compound; space group; functional; remark; calculated band gap E_g [eV]
CoPdTeO₆; P-31c; hybrid DFT (HSE06); -; 2.93
LiSr₃MoO₆; C2/c; hybrid DFT (HSE06); -; 1.51
Ca4SiP4; P42/nmc; DFT (r2SCAN); -; 0.81
Cr₂Rh₃Ir₃; P-6m2; DFT (r2SCAN); -; 0.00
PrHoH₂Br₄; P-6m2; r2SCAN+rVV10; 4f levels left out; 3.80
V₂MoPd; P4/nmm; DFT (r2SCAN); -; 0.00
YMgNi₂; Amm2; DFT (r2SCAN); -; 0.00
Mg₆GaO₈; Fm-3m; hybrid DFT (HSE06); -; 0.00